When Ni3Al4 (Ia-3d) is calculated with RPBE//rev-vdW-DF2, the harmonic enthalpy of formation at 298 K is -0.606 eV/atom.
We ran optB88-vdW//rev-vdW-DF2 on L12 Pt3Zn (Pm-3m) (remark: not checked against measurements) and found that its harmonic enthalpy of formation at 298 K is -0.319 eV/atom.
When L12 Zr3Al is calculated with rev-vdW-DF2, the harmonic enthalpy of formation at 298 K is -0.311 eV/atom.
When O1-CoO2 (P-3m1) is calculated with rev-vdW-DF2 (remark: not checked against measurements; has imaginary modes; open d shells are described poorly without a U), the harmonic enthalpy of formation at 298 K (from solid Co and O2 gas at 1 bar) is -0.981 eV/atom.
We ran rev-vdW-DF2 on rhombohedral tetraaluminium tricarbide (remark: not checked against measurements) and found that its harmonic enthalpy of formation at 298 K is -0.192 eV/atom.
We ran RPBE//rev-vdW-DF2 on rutile-type iridium(IV) oxide (remark: not checked against measurements) and found that its harmonic enthalpy of formation at 298 K (from solid Ir and O2 gas at 1 bar) is -0.583 eV/atom.
We ran RPBE//rev-vdW-DF2 on hexagonal pentatitanium trisilicide and found that its harmonic enthalpy of formation at 298 K is -0.753 eV/atom.
When 3R-zirconium(II) chloride is calculated with rev-vdW-DF2 (remark: not checked against measurements), the harmonic enthalpy of formation at 298 K (from solid Zr and Cl2 gas at 1 bar) is -1.860 eV/atom.
We ran RPBE//rev-vdW-DF2 on CdCl2-type nickelous chloride (R-3m) (remark: not checked against measurements; open d shells are described poorly without a U) and found that its harmonic enthalpy of formation at 298 K (from solid Ni and Cl2 gas at 1 bar) is -0.574 eV/atom.
When Mo5Al22 (Fdd2) is calculated with rev-vdW-DF2, the harmonic enthalpy of formation at 298 K is -0.243 eV/atom.
We ran optB88-vdW//rev-vdW-DF2 on V3P (P42/n) (remark: not checked against measurements) and found that its harmonic enthalpy of formation at 298 K (from solid V and black phosphorus) is -0.630 eV/atom.
We ran optB88-vdW//rev-vdW-DF2 on tantalum(V) chloride (TaCl5) (C2/m) (remark: not checked against measurements; has imaginary modes) and found that its harmonic enthalpy of formation at 298 K (from solid Ta and Cl2 gas at 1 bar) is -1.585 eV/atom.
When β-tantalum hemihydride is calculated with rev-vdW-DF2 (remark: not checked against measurements), the harmonic enthalpy of formation at 298 K (from solid Ta and H2 gas at 1 bar) is -0.130 eV/atom.
When rock-salt zirconium(III) nitride is calculated with RPBE//rev-vdW-DF2 (remark: not checked against measurements), the harmonic enthalpy of formation at 298 K (from solid Zr and N2 gas at 1 bar) is -1.545 eV/atom.
We ran r2SCAN+rVV10//rev-vdW-DF2 on anti-ReO3 tricopper nitride (remark: not checked against measurements) and found that its harmonic enthalpy of formation at 298 K (from solid Cu and N2 gas at 1 bar) is 0.242 eV/atom.
We ran optB88-vdW//rev-vdW-DF2 on cubic nickel diphosphide (Pa-3) (remark: not checked against measurements) and found that its harmonic enthalpy of formation at 298 K (from solid Ni and black phosphorus) is -0.386 eV/atom.
We ran optB88-vdW//rev-vdW-DF2 on CsCl-type ZrZn (remark: not checked against measurements) and found that its harmonic enthalpy of formation at 298 K is -0.297 eV/atom.
We ran optB88-vdW//rev-vdW-DF2 on AlB2-type vanadium diboride (remark: not checked against measurements) and found that its harmonic enthalpy of formation at 298 K is -0.712 eV/atom.
When fcc scandium(II) hydride is calculated with r2SCAN+rVV10//rev-vdW-DF2 (remark: not checked against measurements; counts from a magnetic state of an element, which rev-vdW-DF2 finds nonmagnetic), the harmonic enthalpy of formation at 298 K (from solid Sc and H2 gas at 1 bar) is -0.761 eV/atom.
We ran RPBE//rev-vdW-DF2 on α-trizinc diphosphide (P42/nmc) (remark: not checked against measurements) and found that its harmonic enthalpy of formation at 298 K (from solid Zn and black phosphorus) is -0.234 eV/atom.
When MoBr3 (P63/mcm) is calculated with optB88-vdW//rev-vdW-DF2 (remark: not checked against measurements; has imaginary modes; open d shells are described poorly without a U), the harmonic enthalpy of formation at 298 K (from solid Mo and Br2 gas at 1 bar) is -0.847 eV/atom.
We ran optB88-vdW//rev-vdW-DF2 on B-Nb2O5 (C2/c) (remark: not checked against measurements; has imaginary modes) and found that its harmonic enthalpy of formation at 298 K (from solid Nb and O2 gas at 1 bar) is -2.893 eV/atom.
When vanadium tetraphosphide (VP4) (C2/c) is calculated with r2SCAN+rVV10//rev-vdW-DF2 (remark: not checked against measurements), the harmonic enthalpy of formation at 298 K (from solid V and black phosphorus) is -0.435 eV/atom.
When B2 ruthenium monoaluminide (Pm-3m) is calculated with rev-vdW-DF2, the harmonic enthalpy of formation at 298 K is -0.626 eV/atom.